Calculated properties

When IrGe in P4/nmm is calculated with PBEsol, the resistivity–mean free path product in the basal plane is 6.422 10⁻¹⁶ Ω m² and the ρλ along the c-axis is 16.40 10⁻¹⁶ Ω m².
We ran r2SCAN on ordered In0.75Ga0.25Bi in I-42m and found that its mass density is 7.044 g cm⁻³, its average nearest-neighbor distance is 2.824 Å, its unit-cell parameter a is 6.656 Å, its c-axis lattice parameter is 13.30 Å and its average Bi-site bond length (4 nearest neighbors) is 2.883 Å.
When Fr2LuAgI2Br4 in I4/mmm is calculated with PBEsol, the ΔHf is -1.55 eV atom⁻¹.
We ran PET-OMat-S (machine-learned potential) on Cd3ZnS3Te in P3m1 and found that its incompressibility is 48 GPa.
We ran PET-OMAD-S (machine-learned potential) on BaCaZn2Pb2 in P-3m1 and found that its ΔHf is -0.40 eV atom⁻¹.
We ran r2SCAN on Sr2AgMg in Amm2 (lattice fixed to that of Sr2AgZn) and found that its resistivity ρ at 300 K is 25.6 micro-ohm cm.
When AuCuAl2Te4 in I-42m is calculated with r2SCAN (remark: without LO-TO splitting), the highest-frequency Γ mode without LO–TO splitting is 336 cm^-1.
When Zr6In3C2As in Cm is calculated with r2SCAN, the cell volume per atom is 19.8 Å^3/atom.
We ran DSH on CdI2-type silicon(IV) sulfide (+3% biaxial strain parallel to (0001)) and found that its calculated min. direct gap is 3.194 eV.
When Ir4PdAuZn6 in I4/mmm is calculated with r2SCAN, the density of states N(E) averaged over approximately EF ± 0.4 eV is 0.429 states/eV per atom.
We ran HISS on Cu2SnS3 in Cc and found that its calculated electronic band gap is 1.41 eV.
We ran MACE-MPA-0 (machine-learned potential) on awaruite (Ni3Fe) (+2.4% (001) biaxial strain, out-of-plane dimension fixed) and found that its lowest optical-branch frequency at the BZ center (negative for an imaginary mode) is 170.2 cm^-1.
When BaMgSe2 in P63/mmc is calculated with MACE-MPA-0 (machine-learned potential), the cell volume per atom is 28.2 Å^3/atom.
We ran r2SCAN on RaSnCl3F3 in P1 (remark: doubtful) and found that its hole conductivity effective mass (directional harmonic mean) is 5.976 mₑ.
When Li2GeSe3 in Imm2 (+1% biaxial strain in the (001) plane) is calculated with PET-MAD-S 1.6+D3(BJ) (machine-learned potential), the E(ε) − E(0) is 0.639 meV per atom and the direction-averaged in-plane stress σip (positive for tension) is 0.429 GPa.
When Sn2Pb3Si3 in Amm2 is calculated with rVV10, the density of states N(E) averaged over approximately EF ± 0.4 eV is 0.278 states/eV per atom.
We ran PBEsol on Ta2V2WMo in P4mm (lattice fixed to that of Ta2V2WCr) (remark: without LO-TO splitting) and found that its highest-frequency Γ mode without LO–TO splitting is 310 cm^-1.
When Zr6WPt in I4/mmm ([110] axis strained uniaxially by -1.6%) is calculated with HSE06 (remark: without LO-TO splitting), the highest-frequency Γ mode without LO–TO splitting is 210 cm^-1.
When Pb6SeTe5 in C2/m is calculated with AM05 (remark: doubtful: it includes the strain energy of another functional's geometry), the ΔHf is -0.39 eV atom⁻¹.
We ran LDA+SOC on ordered MgSe0.5Te0.5 in P4/mmm (remark: doubtful: it includes the strain energy of another functional's geometry) and found that its ΔHf is -1.00 eV atom⁻¹.
When AuMgCu2 in P4/mmm is calculated with vdW-DF-cx, the ΔHf is -0.21 eV atom⁻¹.
We ran vdW-DF-cx on Ca2Sb in P4/nmm and found that its calculated electronic band gap is 0.00 eV.
When AsP5 in Cm is calculated with r2SCAN+D3(BJ)-ATM, the ΔHf is 0.03 eV atom⁻¹.
When Sr3Li2Mg2P4 in P-3m1 is calculated with PET-OMAD-S (machine-learned potential) (remark: without LO-TO splitting), the highest-frequency Γ mode without LO–TO splitting is 419 cm^-1.
We ran HSE06 on TaPd2 in Immm (-2.25% (100) biaxial strain, out-of-plane dimension fixed) (remark: without LO-TO splitting) and found that its highest-frequency Γ mode without LO–TO splitting is 233 cm^-1.
When Nb3Al5 in Fmm2 is calculated with MACE-MPA-0 (machine-learned potential) (remark: without LO-TO splitting), the highest-frequency Γ mode without LO–TO splitting is 311 cm^-1.
When LiCu2VSeS3 in Cm is calculated with LDA (remark: doubtful), the relative permittivity εr (electronic contribution, averaged over directions) is 6.318 and the long-wavelength index of refraction (isotropic average) is 2.514.
We ran HSE06 on Ga4AlP4As in I-4m2 and found that its conduction-band effective mass is 0.36 mₑ.
We ran HSE06 on W3Zn2CdAl6 in Fmmm and found that its ΔHf is -0.04 eV atom⁻¹.
We ran LDA on GaIn2Sb3 in P3m1 and found that its density of states N(E) averaged over approximately EF ± 0.2 eV is 0.041 states/eV per atom.
When FeGaGe in P4/nmm is calculated with SCAN, the density of states N(E) averaged over approximately EF ± 0.4 eV is 0.499 states/eV per atom.
We ran rVV10 on LuScTi4Co6 in I4/mmm and found that its net magnetic moment μ is 0.34 μB/atom.